DFT results

| Formula | Space group | System | Method | Remark | Result |
|---|---|---|---|---|---|
| reaction of Si(OH)3(OGa(OH)2(H2O)) with HF in water to yield SiF(OH)3 and Ga(OH)3(H2O) | - | undissociated solutes at 1 mol L⁻¹ in pure water, no explicit solvent molecules | LC-ωPBE-D3(BJ)/SMD//B3LYP-D4 | checked against only a few measurements; the continuum hydrates HF too weakly | Gibbs free energy change for the reaction at 25 °C -20.9 kJ mol⁻¹ |
| gas-phase DI process e⁻ + CF3OCF=CF2 → 2e⁻ + CF3OCFCF⁺ + F | - | parent molecule: perfluoro(methyl vinyl ether) | CCSD(T)//ωB97X-D3(BJ) | a ground state's spin is unsure | thermodynamic threshold (T = 0 K) 15.08 eV |
| a-Al2O3 with a surface OH coverage of 7.2 per nm² | - | reaction [C5H7O2]* + Mo(cht)(CO)3 → [C5H7O2]Mo(cht)(CO)2* + CO (Mo(cht)(CO)3 = tricarbonyl(cycloheptatriene)molybdenum) at a full inhibitor layer of acetylacetone (enol) (bound by Hacac + OH* → C5H7O2* + H2O; 3.6 per nm²), simulation cell cross-section 1.11 nm² | r2SCAN+rVV10 | not checked against measurements; an unconfirmed saddle; one patch of a glass that a learned potential made; the slab has a lower form | saddle-point energy relative to the isolated reactants 1.03 eV; activation energy from the adsorbed state 1.72 eV |
| HfF4 adsorbed on amorphous SiO2 with 4.1 F per nm² | - | coverage 0.69 per nm², intact | rev-vdW-DF2//r2SCAN+rVV10 | not checked against measurements; one small patch, and a learned potential made the glass; the surface is metastable, as it has a lower form | electronic adsorption energy ΔE_ads, exothermic negative -0.36 eV |
| 4H-carborundum | P63mc | substitutional Ag on the Si site (Ag_Si), Si(h) site, total magnetization 3 μ_B (q = 0) and 2 μ_B (q = -1) | DFT-HSE06 | the spin is unsure; such values missed their lab check | E_rel (q = 0, from the q = -1 geometry) 0.26 eV; Huang–Rhys factor S for relaxation in charge state 0 from the geometry of charge state -1 4.3; ħΩ (charge 0, 0/-1 configuration coordinate) 48 meV; E_rel (q = -1, from the q = 0 geometry) 0.27 eV; Huang–Rhys factor S for relaxation in charge state -1 from the geometry of charge state 0 4.3; ħΩ (charge -1, 0/-1 configuration coordinate) 50 meV |
| N2O/(2×1)-O/Mo(110) with half a monolayer of threefold-site O | - | not dissociated, surface concentration 0.89E14 cm-2 | r2SCAN+rVV10 | not checked against measurements; at best metastable, as a reacted form is lower in r2SCAN+rVV10 | electronic adsorption energy ΔE_ads, exothermic negative -1.10 eV |
| gaseous AsH3 | - | name: arsine | ωB97M-V without VV10//ωB97X-D3(BJ) | - | permanent dipole moment (PDM) 0.17 D |
| otherwise hydrogen-terminated Si(110) surface | - | loss peak (mostly the Si-H stretch of SiH bonded to three Si) in the infrared difference spectrum (after less before, reacting groups only, field normal to the surface, 20 cm-1 line width) of the step SiH3* → SiH* + H2(g) (at two bonded surface atoms (Si-SiH3 and Si-H)), supercell cross-section 1.3 nm² | r2SCAN+rVV10 | not checked against measurements; this method's intensities are noisy on Si and Ge, and weak ones by twofold or more; the product may have lower forms | loss of infrared intensity per cell, expressed as that of a single line of equal height 7.0 km/mol |
| aminated m-HfO2(001) slab carrying bridge-bonded NH2 (3.8 nm⁻²) and bridge-bonded OH (3.8 nm⁻²) | - | reaction O-H* + SiMe3(NMe2) → O-SiMe3* + HNMe2 (SiMe3(NMe2) = (dimethylamino)trimethylsilane), 1.06 nm² surface unit cell, gas-phase pressure of 10 Pa | transition-state theory on optB88-vdW//r2SCAN+rVV10 | r2SCAN+rVV10 missed its lab check on sticking probabilities; a lower path may exist; the slab has a lower form; with estimated vibrations | log10(net TOF / s⁻¹) at 150 °C, without competing reactions -18.5; log10(net TOF / s⁻¹) at 250 °C, without competing reactions -15.4; log10(net TOF / s⁻¹) at 350 °C, without competing reactions -13.3; log10(net TOF / s⁻¹) at 450 °C, without competing reactions -11.8 |
| Cu2O(100) with a bridging OH density of 5.6 nm⁻², as a model of the native oxide on Cu | - | reaction Ru(tmm)(CO)3 → Ru(tmm)(CO)2* + CO (Ru(tmm)(CO)3 = tricarbonyl(trimethylenemethane)ruthenium) at a full inhibitor layer of aniline (bound by aniline + OH* → C6H6N* + H2O; 4.2 per nm²), simulation cell cross-section 1.43 nm² | optB88-vdW//r2SCAN+rVV10 | not checked against measurements; from a constrained structure, not a true saddle | saddle-point energy relative to the isolated reactants 3.58 eV; activation energy from the adsorbed state 4.23 eV; ΔETS, inhibited minus uninhibited surface, each at its best site 2.92 eV |
| a free-standing (110) film of 4 cation layers cut from cubic (fluorite, Fm-3m) CeO2 | - | bare | HSE06 on r2SCAN+rVV10 geometries | not checked against measurements; the k-mesh can miss a band edge | IP (average of both sides) 5.77 eV; electron affinity χ (two-surface average) 2.62 eV; calculated band gap (counting any surface states) 3.15 eV |
| TS for F penetration into the Ni/Si-terminated NiSi(111) surface | - | axes b < a < c, the most weakly bound atom of an adsorbed layer of 10.4 F atoms/nm² (8 per cell), with the others left on the surface, between its most stable site up to 2.15 Å deep and that 2.15 to 4.3 Å deep | rev-vdW-DF2 | the saddle leads to a state with a displaced host atom | minimum F–Si interatomic distance 1.74 Å; minimum F–Ni interatomic distance 2.08 Å |